Within DFT (PBEsol), the point defect Au<sub>Cu</sub> in CuFe<sub>2</sub>O<sub>4</sub> (I4<sub>1</sub>/amd) (1 out of 4) is found to have a density of states within about 0.4 eV of the Fermi energy of 0.801 states/eV per atom, a spin polarisation in the vicinity of the Fermi level of -82.44 %, a total spin moment per cell of 12 Bohr magnetons and a largest local magnetic moment (spin contribution) of 1.352 Bohr magnetons. The point defect V<sub>As</sub><sup>0</sup> (site 1 of 3) in In<sub>6</sub>PAs<sub>3</sub>Sb<sub>2</sub> (P3m1) (periodic cell with 36 atoms) was studied in DFT (r2SCAN), where its density of states within about 0.4 eV of the Fermi energy equals 0.390 states/eV per atom. Within WC, ZrTi (C2/m) is found to have a density of states within about 0.4 eV of the Fermi energy of 1.357 states/eV per atom. Within DFT (r2SCAN), the (11-20) surface of hexagonal close-packed Zr (8.0-Å-thick slab) is found to have a density of states within about 0.4 eV of the Fermi energy of 1.184 states/eV per atom. Within PBE+D3(BJ), the point defect Bi<sub>S</sub> (next to 3 Mo) in NbMoS<sub>4</sub> (P-6m2) (Bi doping level: 6.25%) is found to have a density of states within about 0.4 eV of the Fermi energy of 0.477 states/eV per atom. The point defect S<sub>W</sub><sup>0</sup> (site 3 of 3) in NbW<sub>3</sub>S<sub>7</sub>Se (P3m1) (periodic cell with 36 atoms) was studied in r²SCAN+D3(BJ) (remark: doubtful: the average over energy may be far from the value at the Fermi level itself, and can even change the other way), where its density of states within about 0.4 eV of the Fermi energy equals 0.252 states/eV per atom. Within DFT (r2SCAN), Ga substituting for Si (site 2 of 4) in CoPtNi2Si4 (Pm) (12.5% Ga) is found to have a density of states within about 0.4 eV of the Fermi energy of 0.280 states/eV per atom. The point defect N<sub>i</sub><sup>0</sup> in TaWCo<sub>6</sub> (P-6m2) (periodic cell with 24 atoms) was studied in DFT (PBEsol), where its density of states within about 0.4 eV of the Fermi energy equals 0.887 states/eV per atom, its spin polarisation in the vicinity of the Fermi level equals -5.24 %, its total spin moment per cell equals 3.794 Bohr magnetons and its largest local magnetic moment (spin contribution) equals 0.294 Bohr magnetons. Within r²SCAN+rVV10, Hf<sub>4</sub>TaS<sub>6</sub>Te<sub>4</sub> (P-3m1) is found to have a density of states within about 0.4 eV of the Fermi energy of 0.302 states/eV per atom. Within DFT (PBE), the (0 0 1) surface of Sc<sub>2</sub>Pt (Pnma) (8.3-Å-thick slab) is found to have a density of states within about 0.4 eV of the Fermi energy of 1.098 states/eV per atom. Within DFT (r2SCAN), the point defect Zn<sub>Si</sub> in Ba<sub>3</sub>Al<sub>3</sub>SiGe<sub>2</sub> (R32) (1 out of 4) is found to have a density of states within about 0.4 eV of the Fermi energy of 0.464 states/eV per atom. Within DFT (PBE), AgGa<sub>2</sub> (P4/mmm) is found to have a density of states within about 0.4 eV of the Fermi energy of 0.336 states/eV per atom. The point defect H<sub>i</sub><sup>0</sup> in In (Fm-3m) (periodic cell with 27 atoms) was studied in DFT (PBE), where its density of states within about 0.4 eV of the Fermi energy equals 0.457 states/eV per atom. Within DFT (PBE), the point defect P<sub>O</sub> (next to 1 Hf and 1 Ta) in Ba<sub>2</sub>HfTaO<sub>6</sub> (P4/mmm) (1 out of 18) is found to have a density of states within about 0.4 eV of the Fermi energy of 0.165 states/eV per atom. Within DFT (r2SCAN), V<sub>3</sub>Cr (Fm-3m) is found to have a density of states within about 0.4 eV of the Fermi energy of 1.355 states/eV per atom. Within DFT (PBEsol), the point defect V<sub>Nb</sub><sup>0</sup> in Nb<sub>4</sub>CoP (P4/mcc) (periodic cell with 24 atoms) is found to have a density of states within about 0.4 eV of the Fermi energy of 0.916 states/eV per atom. Within PW91, D019 YAl3 (P63/mmc) is found to have a density of states within about 0.4 eV of the Fermi energy of 0.336 states/eV per atom. Within DFT (r2SCAN), the point defect Hg<sub>Cd</sub> in Li<sub>2</sub>CdPb (Fm-3m) (1 out of 8) (remark: doubtful) is found to have a density of states within about 0.4 eV of the Fermi energy of 0.270 states/eV per atom. Within DFT (LDA), the point defect Si<sub>W</sub><sup>0</sup> in TaWSi<sub>4</sub> (C2/m) (periodic cell with 36 atoms) is found to have a density of states within about 0.4 eV of the Fermi energy of 0.238 states/eV per atom. The point defect Si<sub>Co</sub><sup>0</sup> in CoNiSi<sub>4</sub> (R-3m) (periodic cell with 24 atoms) was studied in DFT (LDA), where its density of states within about 0.4 eV of the Fermi energy equals 0.263 states/eV per atom. Within DFT (r2SCAN), TiVO<sub>4</sub> (Pc) is found to have a density of states within about 0.4 eV of the Fermi energy of 0.257 states/eV per atom, a spin polarisation in the vicinity of the Fermi level of 99.68 % and a largest local magnetic moment (spin contribution) of 0.808 Bohr magnetons. HfNb<sub>5</sub>N<sub>6</sub> (P-6m2) was studied in DFT (PBE), where its density of states within about 0.4 eV of the Fermi energy equals 0.248 states/eV per atom. The point defect V<sub>Cl</sub><sup>0</sup> in ScCu<sub>2</sub>N<sub>2</sub>Cl (P-6m2) (periodic cell with 24 atoms) was studied in DFT (LDA), where its density of states within about 0.4 eV of the Fermi energy equals 0.760 states/eV per atom. The point defect In<sub>Si</sub> in TaSiC<sub>2</sub> (P6<sub>3</sub>mc) (1 out of 8) was studied in DFT (r2SCAN), where its density of states within about 0.4 eV of the Fermi energy equals 0.287 states/eV per atom. Within vdW-DF, Nb<sub>3</sub>W<sub>2</sub>C<sub>2</sub>N<sub>3</sub> (P3m1) is found to have a density of states within about 0.4 eV of the Fermi energy of 0.167 states/eV per atom. Within PBE+D3(BJ), P substituting for Se (site 1 of 3) in PdTeSe (P3m1) (1 in 12) is found to have a density of states within about 0.4 eV of the Fermi energy of 0.461 states/eV per atom. Within DFT (r2SCAN), Hf<sub>3</sub>ZrC<sub>2</sub>N<sub>2</sub> (Pmm2) is found to have a density of states within about 0.4 eV of the Fermi energy of 0.188 states/eV per atom. gamma-MoC was studied in DFT (PBEsol), where its density of states within about 0.4 eV of the Fermi energy equals 0.224 states/eV per atom. B substituting for C in tetragonal LaC2 (I4/mmm) (1 in 16) was studied in DFT (PBE), where its density of states within about 0.4 eV of the Fermi energy equals 0.327 states/eV per atom. Within DFT (PBE), the point defect Sb<sub>Si</sub> in AlTaCSi (R3m) (1 out of 7) is found to have a density of states within about 0.4 eV of the Fermi energy of 0.285 states/eV per atom. Within DFT (PBE), the point defect Ru<sub>Nb</sub><sup>0</sup> in NbRu<sub>2</sub>Al (P4/mmm) (periodic cell with 32 atoms) is found to have a density of states within about 0.4 eV of the Fermi energy of 0.397 states/eV per atom. Within DFT (PBEsol), a neutral P-on-B antisite in GaBPAs (P3m1) (36-atom cell) is found to have a density of states within about 0.4 eV of the Fermi energy of 0.160 states/eV per atom.